First-principles data

compound & space group & case & functional & remark & result \\
\hline
rhombohedral Ge$_2$ZrTiO$_6$ & R3m & substitutional Li on the Ge site (site 2 of 2), 1 in 6 & MACE-MPA-0 (machine-learned potential) & - & substitution energy -1.24 eV \\
Hf2NiGe2 & C2/m & (010) surface, 3.9 Å film & GGA-PBEsol & - & density of states N(E) averaged over approximately E$_F$ ± 0.2 eV 0.784 states/eV per atom \\
SrBe2P2 & I4/mmm & neutral P-on-Be antisite, 25-atom cell, from the pure elements & HSE & doubtful: it includes the strain energy of another functional's geometry & defect formation energy 4.11 eV \\
orthorhombic AlGa$_3$P$_3$As (1 0 0) surface & Pmm2 & 9.7 Å film & r²SCAN & - & surface formation energy 0.90 J/m² \\
wolframite-type magnesium molybdate (1 1 0) surface & - & 7.2 Å film & GGA-PBEsol & - & valence band maximum below the vacuum level 7.43 eV \\
Ba2Pd4ZnIn3 & C222 & - & r²SCAN & - & density of states N(E) averaged over approximately E$_F$ ± 0.4 eV 0.494 states/eV per atom \\
MoWTi₂Se₈ & Imm2 & Pb incorporated on the Ti sublattice, on 1 of 4 sublattice sites & r2SCAN+D3(BJ) & - & lattice parameter a 3.421 angstrom; lattice constant b 26.00 angstrom; unit cell dimension c 5.927 angstrom; ⟨d$_{NN}$⟩ (dopant site, 6-fold coordination) 2.798 angstrom; ΔV/V (per-atom volumes) 3.446 % \\
tetragonal NaAg$_{2}$AsO$_{4}$ & #121 & (100) facet, 12.3 Å slab & HISS & - & electron affinity (EA) 4.65 eV \\
IrCsS₂(11-20) surface & No. 194 & 9.4 Å thin film & HSE & doubtful: it includes the strain energy of another functional's geometry & surface formation energy 0.63 J/m² \\
CaAl2O4 & P21/m & - & HSE & - & shortest interatomic distance d$_{min}$ 1.874 angstrom \\
monoclinic Li$_4$SeO$_5$ (0 0 1) surface & C2/c & 3.9 Å film & r²SCAN & - & valence band maximum below the vacuum level 5.64 eV \\
tetragonal CdLi$_2$SiSe$_4$ & I-42m & - & GGA-PBEsol & - & bulk modulus 38 GPa \\
NaGaAs & C2/m & (001) surface, 21.3 Å film & HISS & - & valence band maximum below the vacuum level 3.11 eV \\
monoclinic Pd$_4$Nb$_4$SiGe$_3$ & Pm & - & GGA-PBEsol & - & E$_f$ -0.61 eV/atom \\
Sc2CF2 & P-3m1 & sheet, 1 layer & vdW-DF3-opt1 & - & electron affinity (EA) 4.14 eV \\
tetragonal Pt$_4$Rh (1 1 0) surface & I4/m & 13.1 Å film & SOGGA & - & work function Φ 5.28 eV \\
monoclinic strontium metavanadate (1 1 0) surface & C2/m & 10.0 Å film & DFT-LDA & doubtful: this method may have relaxed the cell to another structure than the given one & valence band maximum below the vacuum level 6.70 eV \\
cubic RhRb$_3$H$_6$ (1 1 0) surface & Fm-3m & 12.2 Å film & r²SCAN & - & electron affinity (EA) 1.11 eV \\
trigonal Al$_3$In$_3$NP$_5$ & P3m1 & substitutional Fe on the Al site (site 1 of 3), 1 in 9 & MS-B86bl & doubtful: the cell isn't fully relaxed & total magnetization of the cell 4.889 μ_B; maximum local spin moment 3.420 μ_B \\
triclinic GaIn$_5$Mg$_4$ & P-1 & - & PET-OMat-S (machine-learned potential) & - & G$_{Hill}$ 4.82 GPa; E$_{VRH}$ 13.93 GPa; Poisson's ratio (Hill) 0.444; longitudinal sound speed in the polycrystalline material 3.030 km/s; transverse acoustic velocity v$_T$ in polycrystalline form 0.959 km/s; Θ$_D$ (elastic) 113.6 K \\
cubic MnMgRb$_2$F$_6$ & Fm-3m & substitutional Ca on the Mg site, 1 in 4 & HSE & - & calculated widest gap in the density of states around E$_F$ 5.470 eV; calculated energy gap between occupied and unoccupied states 5.470 eV; total magnetization of the cell 20 μ_B; maximum local spin moment 4.500 μ_B \\
tetragonal AlY$_2$MgN & P4/mmm & neutral Mg-on-Y antisite defect, 40-atom cell & DFT-LDA & - & density of states N(E) averaged over approximately E$_F$ ± 0.4 eV 0.298 states/eV per atom \\
monoclinic Sn$_3$C$_2$Si$_7$ & Cm & - & GGA-PBEsol & - & average distance between C and its 4 nearest neighbours 1.959 angstrom \\
orthorhombic Ti$_7$HfC$_2$N$_2$ & Pmm2 & substitutional Si on the C site (site 2 of 2), 1 in 8 & r2SCAN-L & - & density of states N(E) averaged over approximately E$_F$ ± 0.4 eV 0.574 states/eV per atom \\
CoAu2CuSn4 & P2/m & Pt substituting for Cu, 1 in 4 & optB88-vdW & doubtful: it includes the strain energy of another functional's geometry & substitution energy -1.00 eV \\
cubic Fe$_4$VTa & F-43m & neutral Ta-on-vanadium antisite defect, 24-atom cell, from the pure elements & r2SCAN+rVV10 & - & defect formation energy -0.57 eV \\
Sc2CuSi3 & Fmmm & Pt substituting for Cu, 1 in 6 & r²SCAN & - & density of states N(E) averaged over approximately E$_F$ ± 0.4 eV 0.347 states/eV per atom \\
tetragonal Pt$_3$NbCa$_2$Ge$_4$ & P-4m2 & - & r2SCAN+SOC & - & density of states N(E) averaged over approximately E$_F$ ± 0.4 eV 0.423 states/eV per atom \\
orthorhombic AuPd$_2$La & Pmma & substitutional Hf on the La site, 1 in 8 & r²SCAN & - & lattice parameter a 5.435 angstrom; lattice constant b 4.353 angstrom; unit cell dimension c 6.829 angstrom; ⟨d$_{NN}$⟩ (dopant site, 13-fold coordination) 3.173 angstrom; ΔV/V (per-atom volumes) -1.941 % \\
SrMg2Zn9 & C2/m & neutral Zn vacancy (site 1 of 3), 36-atom cell, from the pure elements & vdW-DF2 & doubtful: it includes the strain energy of another functional's geometry & defect formation energy -0.04 eV \\
TiP2O6F2 & P-3m1 & sheet, 2 layers & DFT-LDA & - & electron affinity (EA) 5.60 eV \\
triclinic Sn$_2$KSe$_2$S$_2$ & P1 & - & HSE & - & D$_{calc}$ 3.671 g/cc; mean nearest-neighbour distance 2.562 angstrom; lattice parameter a 6.485 angstrom; lattice constant b 7.449 angstrom; unit cell dimension c 9.878 angstrom; ⟨d$_{NN}$⟩ for Se 2.512 angstrom \\